Simulation summary

At the TASK on r2SCAN geometries level, SnO2 (P42/mnm) with Hf on 3.12% of the Sn sites (8.6×10²⁰ cm⁻³) (periodic array of neutral dopants, at the undoped r2SCAN lattice, no spin-orbit coupling) (remark: not checked against measurements) shows a folding-corrected conduction band slope dE/dk relative to the undoped band's, at the energy one electron per dopant would fill up to of 0.98, a Bloch spectral weight of the unfolded CB where E_F would lie if each dopant donated one electron of 97 %, a fraction of conduction-band weight on hafnium at the level one electron per dopant would fill to of 0.4 % and a fraction of the conduction band on the replaced host atom prior to doping, at the filling level for one electron per dopant of 1.7 %. According to r2SCAN, SnO2 (P42/mnm) doped on the Sn site at an atomic ratio Hf/(Hf+Sn) of 6.25% (1.7×10²¹ cm⁻³) (periodic charge-neutral doping, pristine r2SCAN lattice constants, SOC not included) (remark: not checked against measurements) has a folding-corrected conduction band slope dE/dk relative to the undoped band's, at the energy one electron per dopant would fill up to of 0.98, a Bloch spectral weight of the unfolded CB where E_F would lie if each dopant donated one electron of 94 %, a fraction of conduction-band weight on hafnium at the level one electron per dopant would fill to of 0.9 % and a fraction of the conduction band on the replaced host atom prior to doping, at the filling level for one electron per dopant of 3.2 %. At the HSE06 on r2SCAN geometries level, GaAs (F-43m) with C on 6.25% of the As sites (1.4×10²¹ cm⁻³) (periodic array of neutral dopants, at the undoped r2SCAN lattice, no spin-orbit coupling) (remark: not checked against measurements) shows a ratio of doped to pristine band group velocity at the Fermi level, with supercell folding corrected for of 0.97, a spectral weight of the unfolded band at the Fermi surface of 92 %, a C contribution to the band at the Fermi level of 2.2 % and a replaced-atom character of the undoped band at the Fermi surface of 4.4 %. According to LAK on r2SCAN geometries, R3m InGaZnO4 with Sn substituted for 4% of the In atoms (4.9×10²⁰ cm⁻³) (crystal with separate Ga and Zn layers, neutral dopants in a periodic supercell, undoped r2SCAN lattice parameters, without SOC) (remark: not checked against measurements) has a ratio of doped to pristine band group velocity at the Fermi level, with supercell folding corrected for of 0.99, a spectral weight of the unfolded band at the Fermi surface of 99 %, a Sn contribution to the band at the Fermi level of 1.9 % and a replaced-atom character of the undoped band at the Fermi surface of 1.1 %.